DFT results

We ran SevenNet-l3i5 (machine-learned potential) on In2GaAlSe6 (R3) and found that its min. optical phonon freq. at Γ (imag. as negative) is 36.17 cm^-1. When HfSiO₄ (#187) (+2% biaxial strain in the (10-10) plane, other dimensions held) is calculated with PBEsol, the min. optical phonon freq. at Γ (imag. as negative) is 42.54 cm^-1, the mean high-frequency relative permittivity is 2.268 and the mean long-wavelength refractive index is 1.506. Experimentally, unstrained HfSiO4 (phase not stated) has an electronic permittivity of 3.8. When Mg₂Zn₄S₅Se (#156) is calculated with PET-OMat-S (machine-learned potential), the min. optical phonon freq. at Γ (imag. as negative) is 36.14 cm^-1. We ran LDA on ordered Sn₀.₂₅Si₀.₇₅ (#156) and found that its min. optical phonon freq. at Γ (imag. as negative) is 71.42 cm^-1. We ran MACE-MPA-0 (machine-learned potential) on ordered ZnIn₀.₅Al₁.₅ (#42) and found that its min. optical phonon freq. at Γ (imag. as negative) is 57.27 cm^-1. We ran PBEsol on PdNi₃ (#65) and found that its min. optical phonon freq. at Γ (imag. as negative) is 113.3 cm^-1. When Nb₅C₂N₃ (#12) is calculated with PET-OMat-S (machine-learned potential), the min. optical phonon freq. at Γ (imag. as negative) is -73.78 cm^-1. We ran r2SCAN on cubic perovskite MgTiO₃ and found that its min. optical phonon freq. at Γ (imag. as negative) is -257.3 cm^-1.